[revPBE] β-LiAg (110) (#221), 9.0 Å thin film: vacuum work function = 3.2 eV
[GGA-PBE] HfVS4 (#12): mean density of states in a window of roughly ±0.2 eV centred on EF = 0.445 states/eV per atom, DOS spin polarization near EF = 89.03 %, largest single-site spin moment (m_max) = 1.276 μ_B
[r²SCAN+rVV10] NbWMo2S8 (#1), neutral S vacancy (V_S) (site 3 of 8), 24-atom cell, μi = μi(pure element) (remark: doubtful: it includes the strain energy of another functional's geometry): E_f = 3.7 eV
[GGA-PBE] Ta2O5 (Cmmm), (010) surface, 6.6 Å film: surface energy σ = 0.6 J/m^2